| Compound | System | Theory | Remark | Change in s-orbital occupation in the atomic sphere relative to the same atom in the defect-free structure |
|---|---|---|---|---|
| a-InGaZnO (In:Ga:Zn = 1:2:1) | Ga atom (with a share of the trapped electrons; neighbours O at 1.92, 1.92 and 1.99 Å; nearest metal In at 2.72 Å; 2.61 Å from the defect) at interstitial H (charge -1; as a hydroxyl; nearest metals Ga at 2.3 Å, Ga at 2.4 Å, In at 2.5 Å, Ga at 2.6 Å and In at 2.9 Å) | DFT-r2SCAN | a learned potential made the glass; metals trap two of the electrons, and in HSE06 such forms are almost never as stable as charge +1; includes a lasting rearrangement of the glass | 0.10 |
| amorphous indium-zinc oxide (5:1 In:Zn) | In atom (with a share of the trapped electrons; neighbours O at 2.05, 2.19 and 2.34 Å; nearest metal In at 2.97 Å; 2.4 Å from the defect) at interstitial H (charge -1; as a hydroxyl; nearest metals Zn at 2.2 Å, In at 2.4 Å, In at 2.5 Å, In at 2.7 Å and In at 3.1 Å) | DFT-r2SCAN | a learned potential made the glass; the structure isn't a minimum in HSE06; it may ionize in a larger cell; metals trap two of the electrons, and in HSE06 such forms are almost never as stable as charge +1; includes a lasting rearrangement of the glass | 0.22 |
| a-InGaZnO (In:Ga:Zn = 1:4:1) | In atom (with a share of the trapped electrons; neighbours O at 2.14, 2.23, 2.42 and 2.47 Å; nearest metal Zn at 2.71 Å; 4.24 Å from the defect) at interstitial H (charge -1; as a hydroxyl; nearest metals Ga at 2.4 Å, Zn at 2.5 Å, Ga at 2.8 Å, In at 2.8 Å and Zn at 3.0 Å) | DFT-r2SCAN | a learned potential made the glass; metals trap two of the electrons, and in HSE06 such forms are almost never as stable as charge +1 | 0.26 |
| amorphous gallium-zinc oxide (5:1 Ga:Zn) | Ga atom (with a share of the trapped electrons; neighbours O at 1.89, 1.91 and 1.96 Å; nearest metal Ga at 2.50 Å; 1.57 Å from the defect) at an O vacancy (charge 0; the missing O was bonded to 3 Ga; nearest metals Ga at 1.6 Å, Ga at 1.6 Å, Ga at 2.9 Å, Zn at 3.7 Å and Ga at 3.7 Å) | DFT-r2SCAN | a learned potential made the glass | 0.13 |
| a-InGaZnO (In:Ga:Zn = 1:1:4) | In atom (with a share of the trapped electrons; neighbours O at 2.11, 2.12 and 2.12 Å; nearest metal In at 2.80 Å; 1.77 Å from the defect) at an O vacancy with one H 3.6 Å away (charge -1; as H on metal; the missing O was bonded to 2 In and 2 Zn; the metals nearest to the vacant site are In at 1.8 Å, In at 2.1 Å, Zn at 2.3 Å, Zn at 2.4 Å and In at 3.5 Å) | DFT-r2SCAN | a learned potential made the glass; it may ionize in a larger cell; metals trap two of the electrons, and in HSE06 such forms are almost never as stable as charge +1 | 0.14 |
| amorphous In-Zn oxide (In:Zn = 1:3) | In atom (with a share of the trapped electrons; neighbours O at 2.09, 2.17 and 2.23 Å; nearest metal Zn at 2.62 Å; 2.74 Å from the defect) at interstitial H (charge -1; as a hydroxyl; nearest metals Zn at 2.3 Å, Zn at 2.5 Å, Zn at 2.7 Å, In at 2.7 Å and In at 2.7 Å) | DFT-r2SCAN | a learned potential made the glass; it may ionize in a larger cell; metals trap two of the electrons, and in HSE06 such forms are almost never as stable as charge +1 | 0.17 |
| amorphous gallium-zinc oxide (1:1 Ga:Zn) | Ga atom (with a share of the trapped electrons; neighbours O at 1.88 and 1.92 Å; H at 1.69 Å; nearest metal Ga at 2.47 Å; 1.09 Å from the defect) at an O vacancy holding one H (charge -1; as H on metal; the missing O was bonded to 2 Ga and 2 Zn; nearest metals Ga at 1.1 Å, Ga at 1.7 Å, Zn at 2.3 Å, Zn at 2.4 Å and Zn at 3.5 Å) | DFT-r2SCAN | a learned potential made the glass; metals trap two of the electrons | 0.14 |
| a-InGaZnO₄ model prepared by cooling at 3 K/ps | Ga atom (with a share of the trapped electrons; neighbours O at 1.85, 1.93 and 2.03 Å; nearest metal Ga at 2.54 Å; 1.59 Å from the defect) at an O vacancy with one H 2.2 Å away (charge -1; as H on metal; the missing O was bonded to 2 Ga and 1 Zn; the metals nearest to the vacant site are Ga at 1.6 Å, Ga at 1.6 Å, Zn at 2.1 Å, Ga at 3.2 Å and Zn at 3.4 Å) | DFT-r2SCAN | a learned potential made the glass; metals trap two of the electrons, and in HSE06 such forms are almost never as stable as charge +1 | 0.09 |